* Cu3SiO5 [C2, no. 5]: DFT-r2SCAN ΔEf -1.49 eV per atom